First-principles data

RPBE run on θ-CuAl2 (112)[1-10] symmetric tilt grain boundary with Sn replacing Al, 1.21 solute atoms per nm² (remark: not checked against measurements; may include another fault beside the boundary; a lower structure may exist) finished: energy of segregation from the same kind of site in bulk CuAl2 to the most stable site (negative if bound) = -0.23 eV
r²SCAN run on zinc blende GaAs, beryllium-vacancy pair (Be_{Ga}–V_{Ga}), net spin 2 μB at charge -2 and 1 μB at charge -3 (remark: the pair isn't bound at some charges; such values missed their lab check) finished: energy released on relaxing charge state -2 from the equilibrium geometry of charge state -3 to its own = 0.08 eV, mean number of phonons emitted (Huang–Rhys factor) on relaxing in charge state -2 from the charge -3 geometry = 5.8, effective phonon energy ħΩ in charge state -2, along the -2/-3 configuration coordinate = 12 meV, energy released on relaxing charge state -3 from the equilibrium geometry of charge state -2 to its own = 0.11 eV, mean number of phonons emitted (Huang–Rhys factor) on relaxing in charge state -3 from the charge -2 geometry = 7.1, effective phonon energy ħΩ in charge state -3, along the -2/-3 configuration coordinate = 14 meV
r²SCAN+rVV10 run on SiO2(101) (α-cristobalite, 4.9 single silanols/nm²), band of the N-H stretch of NH bonded to C and Hf (one mode per cell) at the reacting site after the step O-HfCl3* + MeNH2 → O-HfCl2(NHMe)* + HCl (earlier: HfCl4 binds at O-H and loses Cl as HCl), 1.6 nm² cell (remark: such values missed their lab check in r2SCAN+rVV10; the product may have lower forms) finished: ω_harm = 3457 cm⁻¹, anharmonic wavenumber ν̃_anh (Morse approximation) = 3297 cm⁻¹, harmonic wavenumber ν̃ of the deuterated analogue (D instead of H) = 2524 cm⁻¹
r²SCAN + defect scattering theory run on monoclinic AlAu (P2_1/m), rearranged defect that replaces one Au with C, cell with β = 92° (remark: not checked against measurements; less reliable, as a host atom has left its site; another form may be the real one) finished: direction-averaged residual resistivity per atomic percent in the dilute limit = 26.0 μΩ cm per at.%, Δρ0,a/c in the dilute limit = 38.7 μΩ cm per at.%, residual resistivity increase per at.% of defects along [010], dilute limit = 24.5 μΩ cm per at.%, residual resistivity increase per at.% of defects along [001], dilute limit = 14.6 μΩ cm per at.%
r²SCAN+rVV10 on rescaled rev-vdW-DF2 geometries run on substitutional Mo on a top-layer Ti site of the Si/Ti-terminated C54 TiSi2(131) surface, axes a < b < c (remark: the same calculation in rev-vdW-DF2 missed its lab check on pure metals) finished: Mo-for-Ti substitution energy vs. solid molybdenum and titanium = 0.69 eV, segregation energy E_seg with respect to the same type of site at a depth of 4.6 Å (negative if this site is favoured) = 0.51 eV
r²SCAN+rVV10 run on polar o-ZrO2 co-doped on the cation sublattice with Y (6.25%) and W (3.12%), stress-free, one quasi-random Zr29Y2WO64 cell finished: effective coordination of Y atoms = 6.7, mean interatomic distance from Y to its bonded neighbors = 2.263 Å, effective coordination of Zr atoms = 6.7, mean interatomic distance from Zr to its bonded neighbors = 2.146 Å, effective coordination of W atoms = 6.1, mean interatomic distance from W to its bonded neighbors = 1.965 Å
TASK on r²SCAN geometries run on F-43m GaP containing 7.7×10²⁰ cm⁻³ of Sn_Ga defects (3.12% of Ga sites), periodic array of neutral dopants, at the undoped r2SCAN lattice, no spin-orbit coupling (remark: the same calculation in HSE06 missed its lab check) finished: computed carrier-induced bandgap shift at matched electron density (undoped host, uniform neutralising background) = -0.023 eV
DD-PBE0 + transition-state theory with r²SCAN prefactors run on interstitial H in amorphous SnO2, 156-atom sample no. 1 (remark: a learned potential made the glass; the activation energy is too high, to judge by measurements on In-Ga-Zn oxides) finished: activation energy for defect diffusion (charge +1, 100–400 °C) = 1.23 eV, lg(D0 / cm² s⁻¹), charge state +1, Arrhenius fit over 100–400 °C = -1.6
r²SCAN on r²SCAN+rVV10 geometries run on Si46N32C26H28 model of a-SiCN:H at 21 at% H, reaction Si-C + H2 → Si-H + H-C of one molecule with one Si-C bond, lowest found in a search over such bonds (remark: barely checked against measurements; the glass is a bond-switching model; this glass's gap and easiest reactions may be those of defects; probably about 0.2 eV too low, to judge by coupled cluster on molecules) finished: transition-state energy relative to the gas-phase molecule and pristine glass = 1.47 eV
rev-vdW-DF2 run on clean AlN(10-10), band of the symmetric Si-C stretch of CH3 bonded to Si (mixed with the Al-N stretch of N bonded to three Al and Si; skeletal bend at Al bonded to four N; the higher in wavenumber of 2 such; one mode per cell) at the reacting site after the step SiMe3(NMe2) → SiMe3* + NMe2*, 0.9 nm² cell (remark: not checked against measurements; the product may have lower forms; less sure, as it couples to atoms that were held) finished: out-of-plane IR intensity per cell = 0.1 km/mol
r²SCAN+rVV10 on r²SCAN geometries run on partially Cl-substituted H–Si(111), one H per top Si atom before 5.2 H→Cl exchanges per nm², one impact of a neutral 50 eV Ar atom, incident along the normal, on a line that passes 1.16 Å from Cl 2.0 Å above the top and 1.16 Å from Si 0.1 Å below the top, slab at 0 K (remark: not checked against measurements; a longer run might end differently; the slab is thin for this impact; one trajectory, not a mean) finished: lasting change in total energy on going from the undisturbed target and free incident particle to the relaxed target plus any departed particles at rest = 12.44 eV
ωB97M-V/SMD//B3LYP-D4 run on solution-phase oxidation of the Ge-Ge linkage of GeH2(OH)-GeH3 (a molecular cluster representing germanium) by H2O2 together with NH3 in water, 3 further explicit waters, etchant at 1 mol/L, its parts already together, one-step oxidation (remark: this method missed its lab check) finished: ΔE_elec of the reactant complex vs. separated reactants = -36.0 kJ mol⁻¹, electronic energy of the transition state relative to the separated reactants (2 Ge-O bonds form, Ge-Ge breaks, O-O breaks and H transfer) = 50.3 kJ/mol, ΔEel(separated reactants → product complex) = -412.9 kJ mol⁻¹
r²SCAN run on amorphous InGaZnO4, In atom (with a share of the trapped electrons; neighbours O at 2.17, 2.18, 2.23 and 2.28 Å; nearest metal In at 2.90 Å; 1.86 Å from the defect) at an O vacancy holding one H (charge -1; as H on metal; the missing O was bonded to 2 In and 1 Zn; nearest metals In at 1.8 Å, In at 1.9 Å, Zn at 2.2 Å, Ga at 2.8 Å and Ga at 3.0 Å) (remark: not checked against measurements; a learned potential made the glass; the structure isn't a minimum in HSE06; it may ionize in a larger cell; metals trap two of the electrons, and in HSE06 such forms are almost never as stable as charge +1; without the cell's charged background, about 0.2 eV higher per unit of positive charge; with the core hole its sign may differ) finished: initial-state contribution to the In 1s binding energy shift from the average over In atoms in the defect-free film = 0.18 eV, initial-state In 1s core-level binding energy shift relative to the same atom in the defect-free structure = 0.46 eV
r²SCAN on HSE06 geometries run on wurtzite GaN (P6_3mc), lithium-tin pair (Li_{Ga}–Sn_{Ga}), charge 0, spin 1/2, about C1 symmetry, nucleus: Ga with 4 N at 1.92 to 1.95 Å, 1.94 Å from the atom with the most spin finished: CQ(⁶⁹Ga) = 12.5 MHz, local spin population from Voronoi analysis = -0.007 electrons
rev-vdW-DF2 run on reaction 5 MoO2Br2(g) + 18 SiH3N(CH3)2(g) → Mo5Si3(s) + 18 CH3NCH2(g) + 5 SiBr2(g) + 10 SiO(g) + 36 H2(g) (remark: this method missed its lab check, putting depositions too far uphill) finished: electronic reaction energy ΔEr = 38.22 eV, reaction Gibbs energy at 200 °C with all gaseous species at partial pressures of 1 bar = 5.06 eV, reaction Gibbs energy at 300 °C with all gaseous species at partial pressures of 1 bar = -0.85 eV, reaction Gibbs energy at 400 °C with all gaseous species at partial pressures of 1 bar = -6.80 eV
r²SCAN run on amorphous In-Ga-O with In:Ga = 1:1, O atom (bonded to 2 In and 1 Ga; 2.56 Å from the defect) at an O vacancy with one H 3.4 Å away (charge -1; as H on metal; the missing O was bonded to 3 In and 1 Ga; the metals nearest to the vacant site are In at 1.5 Å, In at 2.0 Å, Ga at 2.2 Å, In at 3.3 Å and Ga at 3.6 Å) (remark: such values missed their lab check; a learned potential made the glass; metals trap two of the electrons, and in HSE06 such forms are almost never as stable as charge +1) finished: ¹⁷O QCC (C_Q) = -2.89 MHz, asymmetry ηQ of the quadrupole coupling tensor = 0.68